DFT results

Q: What does PBEsol give for a (10-11)-oriented surface of MgZn2N2 (P-3m1, #164) (12.8 Å thick film)?
A: The IP is 4.01 eV.

Task: estimate the HSE06 result for a (11-20)-oriented surface of SrTa2O6 (P-31m, #162) (5.3 Å thick film).
Answer: IP 7.68 eV

Task: estimate the HSE06 result for a (100)-oriented surface of MgSeO4 (I-4, #82) (10.8 Å thick film).
Answer: IP 9.78 eV

Q: What does PBEsol give for a (11-20)-oriented surface of CdInPSe (R3m, #160) (4.2 Å thick film)?
A: The IP is 5.60 eV.

Q: What does r2SCAN+SOC give for a (11-20)-oriented surface of LiYPo2 (R-3m, #166) (13.1 Å thick film)?
A: The IP is 4.33 eV.

Q: What does r2SCAN+D3(BJ) give for a (010)-oriented surface of YHOSe (P2_1/m, #11) (9.9 Å thick film)?
A: The IP is 5.03 eV.

Q: What does rev-vdW-DF2 give for a sheet of HfSSe (C2/c) (2 layers)?
A: The IP is 6.00 eV.

Q: What does mTASK give for a sheet of ZrS2I2?
A: The IP is 6.46 eV.